Calculated properties

Ta6Au5C4 in No. 194
functional: r2SCAN
E_form: -0.4 eV/atom

Sc2RuSn in Fm-3m
functional: r2SCAN
E_form: -0.6 eV/atom

LiHgBO3 in No. 143
functional: r2SCAN
E_form: -1.8 eV/atom

Sc2Au2InSn in P-4m2
functional: r2SCAN
E_form: -0.8 eV/atom

WSi in No. 123
functional: r2SCAN
E_form: -0.2 eV/atom

TaAu4Al in No. 65
functional: r2SCAN
E_form: -0.1 eV/atom

NaCr2Te4 in R-3m
functional: r²SCAN+rVV10
E_form: -0.6 eV/atom

MgScReN4 in R3
functional: r2SCAN
E_form: -0.9 eV/atom

ZnGe2O5 in No. 63
functional: HSE06
E_form: -1.6 eV/atom

Al8OsW11O48 in No. 1
functional: r²SCAN0
E_form: -2.5 eV/atom

Li6AgPb8Cl24 in C2
functional: HSEsol
E_form: -1.3 eV/atom

Ag16Mg7SnGe8Se32 in No. 1
functional: HSEsol
E_form: -0.5 eV/atom

SrZn3Al2 in No. 65
functional: LDA
E_form: -0.3 eV/atom

LiSn4Se8 in No. 160
functional: r2SCAN
E_form: -0.5 eV/atom

SnGe2 in No. 164
functional: r2SCAN
E_form: 0.1 eV/atom

LaZnSi in No. 187
functional: r2SCAN
E_form: -0.7 eV/atom

Zn12Sn12BiAs6P17 in P1
functional: r²SCANh
E_form: -0.3 eV/atom

NbGaSi in No. 63
functional: HSE06
E_form: -0.5 eV/atom

Ba4Nb3F23 in Cc
functional: r2SCAN
E_form: -3.8 eV/atom

ZnSiN2 in Pca21
functional: r2SCAN
E_form: -1.0 eV/atom

Li2VF6 in No. 62
functional: r²SCAN+rVV10
E_form: -3.2 eV/atom

Li2Pd3B in P4332
functional: r2SCAN
E_form: -0.5 eV/atom

HgTe in No. 62
functional: r²SCAN+rVV10
E_form: -0.1 eV/atom
lab value: HgTe (F-43m): formation enthalpy = -33.9 kJ/mol, or -0.176 eV/atom (298 K)

Zn8In2O11 in No. 71
functional: r2SCAN
E_form: -1.6 eV/atom